Simulation summary

DFT (r2SCAN) run on TiMgLi2O4 in #31 finished: calculated E_g (direct) = 5.56 eV
r²SCAN+rVV10 run on ThI2Br2 in #82 finished: atomic volume = 35.6 Å^3/atom